First-principles data

[transition-state theory on HSE06-D3(BJ)//r²SCAN+rVV10] silanol-terminated SiO₂(101) in the α-cristobalite structure, αOH = 4.9 OH/nm² (single silanols only), reaction O-SiMe3* + BCl3 → O-BCl2* + SiMe3Cl (inhibitor's displacement; following O-H* + SiMe3(NMe2) → O-SiMe3* + HNMe2; the grafted Si is bonded to one O of the surface), surface supercell of 1.63 nm² (remark: not checked against measurements): log₁₀ of the rate of crossing the barrier from the gas, per free site, in s⁻¹, at p = 1 Torr and T = 100 °C = -18.4, log₁₀ of the rate of crossing the barrier from the gas, per free site, in s⁻¹, at p = 1 Torr and T = 200 °C = -14.7, log₁₀ of the rate of crossing the barrier from the gas, per free site, in s⁻¹, at p = 1 Torr and T = 300 °C = -12.2, log₁₀ of the rate of crossing the barrier from the gas, per free site, in s⁻¹, at p = 1 Torr and T = 400 °C = -10.5, log₁₀ of the first-order rate constant for reaction from the adsorbed state, in s⁻¹, at 100 °C = -14.9, log₁₀ of the first-order rate constant for reaction from the adsorbed state, in s⁻¹, at 200 °C = -9.4
[transition-state theory on HSE06-D3(BJ)//r²SCAN+rVV10] bare Si(100)-p(2×2) buckled-dimer surface, etch step NF3(g) → F (on 1 Si) + NF2 (on 1 Si) (NF3 breaking its N-F bond), cell area 1.18 nm² (remark: not checked against measurements): log10 of the rate per vacant site in s⁻¹ for barrier crossing from the gas phase, 1 Torr and 25 °C = -1.9, log10 of the rate per vacant site in s⁻¹ for barrier crossing from the gas phase, 1 Torr and 250 °C = -0.3, log10 of the rate per vacant site in s⁻¹ for barrier crossing from the gas phase, 1 Torr and 600 °C = 0.8, log10 of the first-order rate constant in s⁻¹ for reaction of the adsorbed reactant at 25 °C = 6.9, log10 of the first-order rate constant in s⁻¹ for reaction of the adsorbed reactant at 250 °C = 9.3
[transition-state theory on HSE06-D3(BJ)//r²SCAN+rVV10] hydrogen-covered Si₀.₅Ge₀.₅ (001) surface with 2×1 periodicity, apart from the reaction site, with in-plane lattice constrained to silicon (ε = −2.0%), reaction Si2H6(g) → SiH3* + SiH3* (dissociative adsorption) at the two atoms of one dimer (bare Ge and bare Ge), surface supercell of 2.36 nm² (remark: r2SCAN+rVV10 missed its lab check on barriers; one random arrangement of the alloy): log₁₀ of the rate of crossing the barrier from the gas, per free site, in s⁻¹, at p = 1 Torr and T = 400 °C = 2.7, log₁₀ of the rate of crossing the barrier from the gas, per free site, in s⁻¹, at p = 1 Torr and T = 600 °C = 2.5, log₁₀ of the rate of crossing the barrier from the gas, per free site, in s⁻¹, at p = 1 Torr and T = 800 °C = 2.4, log₁₀ of the rate of crossing the barrier from the gas, per free site, in s⁻¹, at p = 1 Torr and T = 1000 °C = 2.3, log₁₀ of the first-order rate constant for reaction from the adsorbed state, in s⁻¹, at 400 °C = 8.7, log₁₀ of the first-order rate constant for reaction from the adsorbed state, in s⁻¹, at 600 °C = 9.4